Computed values

## GeSiC2 [Pmm2]
rev-vdW-DF2 results
energy measured from that of the P-6m2 ordering with an unlike-pair fraction of 0%: -27.27 meV/atom